Simulation summary

α-alumina (No. 167), pair made of nitrogen at the oxygen position and nitrogen at the oxygen position, in its lowest form at each charge; HSE06 hybrid DFT (remark: the supercell may bias an open shell's anisotropy; not checked against measurements); algebraically smallest eigenvalue of Pij, the elastic dipole tensor, in the +2 charge state with EF at the valence-band edge (positive if the crystal expands): 5.1 eV; middle eigenvalue of the elastic dipole tensor, charge state +2, EF at the valence band maximum (positive for lattice expansion): 10.5 eV; most positive principal value of the elastic dipole tensor for charge state +2, Fermi level pinned at the VBM (positive for an expansive defect): 23.3 eV
α-titanium, indium-vacancy complex, in the lowest form on its migration path; RPBE (remark: a rival form or path lies close; the same calculation in PBEsol missed its lab check); P_min, lowest principal value of the elastic dipole tensor Pij (P > 0 for expansion): -2.5 eV; P2, elastic dipole tensor eigenvalue with P1 ≤ P2 ≤ P3 (positive for expansion): -1.1 eV; P1 (elastic dipole principal values ordered P1 ≥ P2 ≥ P3, positive for dilatation of the crystal): -0.4 eV
ordered Hf0.5Zr0.5O2 (No. 7), rhodium at the hafnium position, an ordered alloy, in its lowest form at each charge; HSE06 hybrid DFT (remark: the supercell may bias an open shell's anisotropy; not checked against measurements); algebraically smallest eigenvalue of Pij, the elastic dipole tensor, in the +1 charge state with EF at the valence-band edge (positive if the crystal expands): -6.5 eV; middle eigenvalue of the elastic dipole tensor, charge state +1, EF at the valence band maximum (positive for lattice expansion): 1.2 eV; most positive principal value of the elastic dipole tensor for charge state +1, Fermi level pinned at the VBM (positive for an expansive defect): 8.2 eV
IGZO (No. 10), pair made of lithium at the zinc position and a vacant oxygen site, with its cations ordered, in its lowest form at each charge; HSE06 hybrid DFT (remark: not checked against measurements); algebraically smallest eigenvalue of Pij, the elastic dipole tensor, in the -1 charge state with EF at the valence-band edge (positive if the crystal expands): -5.0 eV; middle eigenvalue of the elastic dipole tensor, charge state -1, EF at the valence band maximum (positive for lattice expansion): -4.2 eV; most positive principal value of the elastic dipole tensor for charge state -1, Fermi level pinned at the VBM (positive for an expansive defect): -1.5 eV